Simulation summary

Q: What does r2SCAN give for Sc3RhIr2 (P-3m1, #164)?
A: The states at the Fermi level is 0.26 per eV per atom.

Task: estimate the r2SCAN result for Co6CuP4 (P-6m2, #187).
Answer: states at the Fermi level 0.22 per eV per atom

Q: What does r2SCAN give for Y2Zr3Ga4 (P21/c, #14)?
A: The states at the Fermi level is 0.55 per eV per atom.

Task: estimate the r2SCAN result for Sr2Pd2Zn3 (C2/m, #12).
Answer: states at the Fermi level 0.44 per eV per atom